tetragonal CoFeAlS$_{4}$ (P4$_{1}$22, no. 91)
functional: r2SCAN
mean Bader charge (Co): 0.83 e
mean Bader charge (Fe): 1.09 e
mean Bader charge (Al): 2.35 e
mean Bader charge (S): -1.07 e

MgMnF6 (R-3)
functional: r²SCAN+U
mean Bader charge (Mg): 1.81 e
mean Bader charge (Mn): 2.32 e
mean Bader charge (F): -0.69 e